Simulation summary

r2SCAN predicts that GaAl$_3$PAs$_3$ in Amm2, No. 38 (under biaxial strain of -1.5% in the (001) plane) has a longest As–neighbour distance in the first coordination sphere of 2.452 Å and a strain along the (001) plane normal of 1.387 %.
r2SCAN predicts that In6GaAs3Sb4 in Cm (at 2 GPa) has a longest As–neighbour distance in the first coordination sphere of 2.652 Å and a change in cell volume of -3.688 %.
HSE06 gives Mg$_2$AsP$_7$ in P1, No. 1 (under biaxial strain of +1% in the (001) plane) a longest As–neighbour distance in the first coordination sphere of 2.302 Å and a strain along the (001) plane normal of -0.550 %.
r2SCAN gives Al$_4$NAs$_3$ in Amm2, No. 38 a longest As–neighbour distance in the first coordination sphere of 2.490 Å.
HSE06+D3 predicts that SiAsS in P$\bar{1}$, No. 2 (+2.4% strain applied along the [100] axis) has a longest As–neighbour distance in the first coordination sphere of 2.468 Å and an average Poisson strain of -0.572 %.
r2SCAN gives In$_4$PAsSb$_2$ in Pmm2, No. 25 (under biaxial strain of -0.5% in the (001) plane) a longest As–neighbour distance in the first coordination sphere of 2.667 Å and a strain along the (001) plane normal of 0.553 %.
HSE06 predicts that Ga$_3$Al$_2$AsSb$_4$ in Imm2, No. 44 has a longest As–neighbour distance in the first coordination sphere of 2.539 Å.
r2SCAN predicts that InGa$_4$As$_2$Sb$_3$ in Imm2, No. 44 (under biaxial strain of +1% in the (001) plane) has a longest As–neighbour distance in the first coordination sphere of 2.667 Å and a strain along the (001) plane normal of -0.901 %.